Computed values

| compound | space group | system | method | remark | result | lab value |
|---|---|---|---|---|---|---|
| HfMoSe4 | P-3m1 | - | PBE+D3(BJ) | - | volume 22 Å³ per atom | - |
| Rb6ClBr5 | #12 | - | SevenNet-l3i5 (machine-learned potential) | without LO-TO splitting | highest zone-center phonon 101 cm⁻¹ | - |
| Zn2SeTe | #166 | - | DFT-PBEsol | - | lattice constant a 3.827 Å; lattice constant c 19.38 Å; density 6.837 g/cm³; mean distance to the nearest neighbour 2.698 Å | - |
| ZrHfS2Se2 | #164 | +1% equibiaxial strain in (0001) | PET-OMAD-S+D3(BJ) (machine-learned potential) | - | lowest optical phonon at the zone centre (negative if imaginary) 34.72 cm⁻¹ | - |
| CdPbI4 | #156 | +3.6% equibiaxial strain in (0001) | DFT (LDA) | - | volume 38 Å³ per atom | - |
| PtMnTe2 | #44 | +2.4% equibiaxial strain in (001) | DFT-PBEsol | - | density of states within about 0.2 eV of the Fermi level 0.628 states/eV per atom; spin polarisation near the Fermi level -15.42 %; largest spin moment on one atom 3.529 μB; energy relative to the unstrained cell 7.459 meV/atom; mean in-plane stress, positive in tension 2.349 GPa | - |
| Ti2PbSrO6 | #38 | - | DFT-PBE | doubtful | hole mass (harmonic mean over directions) 1.506 m_e | - |
| HfTi5Si6 | Pmmm | - | PET-MAD-S 1.6 (machine-learned potential) | - | formation energy -0.5 eV per atom | - |
| Ir4Fe3NaO12 | #71 | - | DFT-r2SCAN | - | calculated gap between filled and empty bands at the mesh's k-points, which can be wider than the band gap (0 if under 0.1 eV) 0.00 eV | - |
| Sb5AlAs6 | #115 | under an applied pressure of 6 GPa | DFT-PBEsol | - | volume 26 Å³ per atom | - |
| antifluorite dipotassium telluride | - | under an applied pressure of 4 GPa | DFT-r2SCAN | - | lattice constant a 7.696 Å; density 2.999 g/cm³; mean distance to the nearest neighbour 3.333 Å; shortest distance from K to its first shell of neighbours 3.333 Å; longest distance from K to its first shell of neighbours 3.333 Å; change in volume -16.91 % | K2Te (fluorite, Fm-3m) at ambient pressure: a = 8.15 Å (X-ray diffraction), density = 2.51 g/cm³ (X-ray) |
| HgClI | #115 | - | SevenNet-l3i5+D3(BJ) (machine-learned potential) | doubtful: it relaxed to a cell whose proportions differ from the given one's by over 8% | volume 36 Å³ per atom | - |
| AlIn3O6 | #146 | - | DFT-PBE | - | formation energy -1.8 eV per atom | - |
| Ta2NbPO10 | Pmm2 | - | DFT-HSE06 | - | calculated smallest direct gap 2.322 eV | - |
| Pb2ZrTiO6 | Pmm2 | +1% biaxial strain in the (001) plane | DFT-r2SCAN | without LO-TO splitting | highest zone-center phonon 713 cm⁻¹ | - |
| Ti2ZrHfS8 | #89 | - | WC | doubtful: the gap is so narrow that the bands may be crossed or inverted | calculated smallest direct gap 0.060 eV | - |
| LuScTa2O8 | C2 | - | DFT-PBE | - | bulk modulus 158 GPa | - |
| AlAuMn6C2 | #123 | - | DFT-PBEsol | - | volume 11 Å³ per atom | - |
| SnAlCu6 | #25 | +3% strain along [001], no Poisson relaxation | DFT-PBEsol | - | mean distance to the nearest neighbour 2.568 Å; shortest distance from Sn to its first shell of neighbours 2.659 Å; longest distance from Sn to its first shell of neighbours 2.752 Å | - |
| Ga3Al2N2As3 | R3m | -2.25% uniaxial strain along [0001] | DFT-PBE | - | density of states within about 0.2 eV of the Fermi level 0.080 states/eV per atom; energy relative to the unstrained cell 4.819 meV/atom; uniaxial stress, positive in tension -3.711 GPa | - |
| Co3PtSi8 | C2/m | - | PET-OMat-S (machine-learned potential) | - | lowest optical phonon at the zone centre (negative if imaginary) 85.90 cm⁻¹ | - |
| Sb2S3 | C2/m | +3% biaxial strain in the (001) plane | PBE0@PBE | - | calculated smallest direct gap 1.725 eV | unstrained Sb2S3 (Pnma): smallest direct gap = 1.72 eV (single crystal, direct, optical absorption) |
| AgLiS | #129 | - | LDA+SOC | doubtful | hole mass (harmonic mean over directions) 0.926 m_e | - |
| ThSbS | P4/nmm | - | DFT-PBEsol | without LO-TO splitting | highest zone-center phonon 250 cm⁻¹ | - |
| As2TaOsO8 | #82 | fixed Sb2TaOsO8 cell | DFT-PBE | - | density of states within about 0.4 eV of the Fermi level 0.249 states/eV per atom; spin polarisation near the Fermi level -16.37 %; largest spin moment on one atom 0.511 μB | - |
| LaRu2P2 | I4/mmm | - | WC | - | volume 17 Å³ per atom | - |
| CoMnP | #189 | - | SevenNet-l3i5 (machine-learned potential) | - | bulk modulus 128 GPa | - |
| Ag6InSn | P4/mmm | - | SevenNet-0 (machine-learned potential) | - | shear modulus (Hill average) 11.25 GPa; Young's modulus (Hill average) 32.13 GPa; elastic constant C11 89.14 GPa; elastic constant C12 66.82 GPa; elastic constant C13 66.75 GPa; elastic constant C33 88.81 GPa | - |
| nickel tungsten oxide (NiWO4) | #13 | +1.5% equibiaxial strain in (001) | PW91 | - | magnetic moment 0.3 μB per atom | - |
| molybdenum(IV) selenide (MoSe2) | - | two-dimensional (2D) nanosheet | rSCAN | - | ionization energy 5.6 eV | - |
| Pb4Zr2Sb2O13 | Imm2 | at 6 GPa | HSE06@PBE | - | calculated band gap 2.5 eV | - |
| ZnCu6Ge | #187 | -1% uniaxial deformation along [0001] | DFT-PBEsol | - | density of states within about 0.2 eV of the Fermi level 0.307 states/eV per atom; energy relative to the unstrained cell 0.904 meV/atom; uniaxial stress, positive in tension -2.210 GPa | - |